r²SCAN+rVV10 run on KLi2(OH)3 (P21/m) finished: net magnetic moment μ = 0.0 μB per atom
r²SCAN+rVV10 run on LiAsF6 (P42/m), (112) surface finished: specific surface energy = 0.2 J m⁻²
DFT (r2SCAN) run on Ba5Pd2H3 (C2/m), (110) facet finished: specific surface energy = 0.3 J m⁻²
the study of a defect (r²SCAN, against HSE06's band edges) run on LaPoI (P21/c), hydrogen interstitial (H_i) finished: defect formation energy at mid-gap under the most favorable growth conditions = 1.31 eV
DFT (r2SCAN) run on La3Cr2N6 (C2/m) finished: formation energy from the elements = -1.2 eV atom⁻¹
DFT-PBE run on CsFe2P2 (I4/mmm), (001) surface, another cut finished: specific surface energy = 0.6 J m⁻²
DFT (r2SCAN) run on ZrIr3B4 (P63/m) finished: calculated band gap = 0.0 eV
r²SCAN+rVV10 run on Th3Ni3Sb4 (I-43d) finished: net magnetic moment μ = 0.0 μB per atom
DFT (r2SCAN) run on Cu3HgGaS4 (Cm) finished: formation energy from the elements = -0.4 eV atom⁻¹
r²SCAN+U run on NaVTeO6 (Ima2) finished: mass per unit volume = 3.79 g/cm3, energy relative to the most stable decomposition products = 1 meV/atom
r²SCAN+rVV10 run on BaCuSb (P63/mmc), (11-23) facet finished: specific surface energy = 0.9 J m⁻²
DFT-PBE run on AcPt (Fm-3m) finished: formation energy from the elements = -1.1 eV atom⁻¹